Computed values

Al-doped Ge (10^19.95 cm⁻³) grown at 1100 °C
functional: VASP (PBEsol)
remark: an upper limit
log10 of the compensating charge per cm³: 12

Ga-doped Si (10^19.8 cm⁻³) grown at 1125 °C
functional: our DFT code (r2SCAN)
remark: an upper limit
log10 of the compensating charge per cm³: 12

Ga-doped GeSi (50% Si, [Ga] = 10^19.8 cm⁻³) grown at 820 °C
functional: our DFT code (r2SCAN)
remark: an upper limit
log10 of the compensating charge per cm³: 12

Ge, doped with 10^20.28 cm⁻³ Ga, grown at 840 °C
functional: HSE (25% exact exchange in Si, 33% in Ge) defect energies with mass action
remark: an upper limit
log10 of the compensating charge per cm³: 12

CuGaO2, doped with 10^20.63 cm⁻³ Mg, grown at 1100 °C with anion share 1 and copper share 1 and 10^−2 bar of hydrogen, annealed at 775 °C
functional: our DFT code (r2SCAN)
remark: hydrogen from H2 or its compound with the anion, whichever gives it the lower chemical potential
log10 of the compensating charge per cm³: 16.19

SnS grown in a hydrogen ambient (10^−2 bar, 300 °C, anion share 1) with Li at a doping level of 10^18.5 cm⁻³ and given a post-growth anneal at 250 °C
functional: our DFT code (r2SCAN)
remark: hydrogen from H2 or its compound with the anion, whichever gives it the lower chemical potential; an upper limit
log10 of the compensating charge per cm³: 12

GaAs grown in a hydrogen ambient (10^−3.5 bar, 900 °C, anion share 0) with Ge at a doping level of 10^16.4 cm⁻³ and given a post-growth anneal at 350 °C
functional: our DFT code (r2SCAN)
remark: an upper limit
log10 of the compensating charge per cm³: 12

GaAs:Be ([Be] = 10^18.02 cm⁻³, growth temperature 800 °C, anion share 0.15)
functional: HSE (33% exact exchange) defect energies in mass action
remark: an upper limit
log10 of the compensating charge per cm³: 12

ZnTe, doped with 10^16.7 cm⁻³ Li, grown at 420 °C with anion share 0.6
functional: our DFT code (r2SCAN)
remark: an upper limit
log10 of the compensating charge per cm³: 12

WS2:Nb ([Nb] = 10^18 cm⁻³, growth temperature 900 °C, anion share 0)
functional: VASP (PBEsol)
remark: an upper limit
log10 of the compensating charge per cm³: 12

GaAs, doped with 10^16.8 cm⁻³ Zn, grown at 620 °C with anion share 0.5
functional: our DFT code (r2SCAN)
remark: an upper limit
log10 of the compensating charge per cm³: 12

magnesium-doped CuAlO2 with a dopant concentration of 10^20 cm⁻³, grown at 1100 °C with anion and copper shares of 0.72 and 1 respectively
functional: VASP (PBEsol)
log10 of the compensating charge per cm³: 15.86
supersaturation: -0.968 eV